In₂V₃HfC₂ [P3m1] was studied in PET-MAD-S 1.6 (machine-learned potential), where its incompressibility equals 131 GPa. Within DFT-r2SCAN, the (100) facet of orthorhombic WP₂ (7.9-Å-thick slab) is found to have a vacuum work function of 4.7 eV.